When MnScO3 [P21/c] is calculated with r2SCAN+U, the stiffness coefficient c46 is 9.6 GPa. We ran r2SCAN+rVV10 shifted to the HSE06 gap on InCdTl2Cl5 [Immm] and found that its na(589 nm) is 2.05, its n (E ∥ b, λ = 589 nm) is 2.04 and its refractive index for 589 nm light polarised parallel to the c-axis is 2.09. When IrMg2H7 [R-3m] is calculated with r2SCAN shifted to the HSE06 gap, the photon energy at which the direct absorption coefficient reaches 1 μm⁻¹ is 5.35 eV, the calculated excess of the optical onset over the energy gap is 0.26 eV, the photon energy at which the direct absorption coefficient reaches 10 μm⁻¹ is 6.05 eV, the α_dir(589 nm) is 0.00 per μm and the maximum theoretical PV efficiency for a 0.5-micrometer-thick absorber (direct absorption only) is 0.0 %. When Np3HgTl2O12 [C2/m] is calculated with r²SCAN, the cell volume per atom is 17.9 Å³ per atom. We ran r2SCAN+rVV10 on SrBa2GeO [P4/mmm] and found that its ε″ (interband, 3 eV) is 9.5 and its ε″ (interband, 5 eV) is 5.4. We ran r2SCAN+rVV10 on Y5SiSe5 [C2/m] and found that its L* (CIELAB colour) is 55, its a* is 6, its CIELAB yellow-blue coordinate b* is -2 and its metric chroma C*ab is 6. When GaPt2La [P63/mmc] is calculated with r²SCAN, the Ga quadrupolar coupling constant CQ (absolute value) is 35.3 MHz and the frequency of the uppermost Ga NQR line is 17.6 MHz. We ran r²SCAN on SnIn4Mg4 [I4/mmm] and found that its ε″ (interband, 3 eV) is 5.8 and its ε″ (interband, 5 eV) is 1.0. When PmRbTe2 [R-3m] is calculated with r2SCAN+rVV10, the formation energy from the elements is -1.67 eV atom⁻¹. When NiCu4S4 [I-42m] is calculated with r²SCAN, the average QTAIM charge of Cu is 0.61 e, the average QTAIM charge of Ni is 0.57 e and the average QTAIM charge of S is -0.75 e. When W2Y2C3 [C2/m] is calculated with r²SCAN, the formation energy from the elements is -0.39 eV atom⁻¹. We ran r²SCAN on WTa3 [Cm] and found that its shear elastic modulus is 67.7 GPa, its Young's modulus is 185 GPa, its Poisson's ratio ν is 0.36, its density is 17.3 g/cm³, its incompressibility K is 226 GPa and its Ranganathan–Ostoja-Starzewski anisotropy index is 0.00.